First-principles data

compound, space group, case, theory, remark, result
RhPdCuAl, No. 216, "neutral palladium-on-copper antisite defect, 32-atom cell, chemical potentials of the pure elements", PET-MAD-S 1.6 (machine-learned potential), -, ΔE_f 0.5 eV
americium trichloride (AmCl₃), No. 176, -, HSE, -, maximum local spin moment 5.785 Bohr magnetons
ordered Zr₀.₂₅Ti₀.₇₅Si₀.₈₇₅Ge₀.₁₂₅, No. 8, "neutral silicon vacancy (site 1 of 5), 32-atom host supercell", LDA, -, D(E) averaged from about 0.4 eV below to about 0.4 eV above E_F 0.540 states/eV per atom
ZrSnS₂Se₂, No. 8, -, LDA, -, calculated energy separation between the highest filled and lowest empty states 0.058 eV
Hf2Mo4CN5, C2, -, HSE, -, D(E) averaged from about 0.4 eV below to about 0.4 eV above E_F 0.295 states/eV per atom
Sc₆Sn₂S, No. 164, -, MACE-MPA-0 (machine-learned potential), -, formation energy per atom -0.8 eV/atom
CuAl₂Se₃I (010) surface, No. 8, 7.8 Å slab, rev-vdW-DF2, doubtful: it includes the strain energy of another functional's geometry, surface energy per unit area 0.5 J m-2
BaZrPd₂Sb₂ (112̄0) surface, No. 164, 4.6 Å slab, WC, doubtful: it includes the strain energy of another functional's geometry, surface energy per unit area 1.0 J m-2
FeGeO3 clinopyroxene, C2/c, "(001) surface, 10.0 Å film", r²SCAN, -, surface energy per unit area 1.2 J m-2
Nb6FeSn, Pm-3, "Ti substituting for Nb, 1 in 24", GGA-PBEsol, doubtful, D(E) averaged from about 0.4 eV below to about 0.4 eV above E_F 0.974 states/eV per atom; spin polarisation in the vicinity of the Fermi level 1.11 %; total spin magnetic moment of the cell 0.279 Bohr magnetons; maximum local spin moment 1.197 Bohr magnetons
Mg₁₂PtIn₃, No. 123, "neutral indium vacancy (site 1 of 2), 32-atom cell, chemical potentials of the pure elements", GGA-PBEsol, -, ΔE_f 1.4 eV
FeRh₂Pt, No. 123, "neutral rhodium-on-platinum antisite defect, 32-atom host supercell", r²SCAN, -, D(E) averaged from about 0.4 eV below to about 0.4 eV above E_F 0.744 states/eV per atom; spin polarisation in the vicinity of the Fermi level 6.40 %; total spin magnetic moment of the cell 33.83 Bohr magnetons; maximum local spin moment 3.439 Bohr magnetons
Ba₂IrMnO₆, No. 225, "neutral iridium vacancy, 40-atom host supercell", GGA-PBEsol, doubtful, maximum local spin moment 2.849 Bohr magnetons
β-aluminium titanate, -, "tin at the aluminum position, sublattice concentration 1/12", AM05, doubtful, total spin magnetic moment of the cell 0.998 Bohr magnetons
Pd6ZnSi, I4/mmm, "(100) surface, 8.1 Å film", r²SCAN, -, workfunction 4.8 eV
monoclinic VTe2, C2/m, -, rMS-RPBEl, doubtful: it includes the strain energy of another functional's geometry, formation energy per atom -0.4 eV/atom
TaV₅Nb, No. 2, -, r2SCAN+SOC, -, D(E) averaged from about 0.4 eV below to about 0.4 eV above E_F 1.458 states/eV per atom
Tl₂CSe₂S, No. 9, -, r²SCAN, doubtful, lattice parameter a 11.20 angstrom; lattice constant b 6.872 angstrom
LaPdRh₃Hg, No. 160, -, LDA (VWN), doubtful: it includes the strain energy of another functional's geometry, energy relative to the composition-weighted average of LaPd₄Hg and LaRh₄Hg in their F4̄3m forms 27.19 meV atom⁻¹
LiMnF4, P21/c, "(001) surface, 13.1 Å film", LDA+U, -, IP 7.7 eV
Cu₄As, No. 87, -, PET-MAD-S 1.6 (machine-learned potential), -, VRH shear modulus G 31.24 GPa; Young's modulus E in the Hill approximation 86.13 GPa; elastic modulus C11 160.7 GPa; elastic modulus C12 98.54 GPa; elastic modulus C13 97.03 GPa; elastic modulus C33 157.3 GPa
VTaO₄, No. 12, -, PBEsol+DMFT, -, highest long-lived on-site d-electron moment in the paramagnetic (PM) phase 1.926 Bohr magnetons; highest instantaneous on-site magnetic moment of the d electrons 2.136 Bohr magnetons
BaMg₂AgIn, No. 107, -, HSE, -, bulk modulus 34 GPa
Mg₆Pt₂Ag (101̄1) surface, No. 164, 7.2 Å slab, HSE, -, workfunction 3.5 eV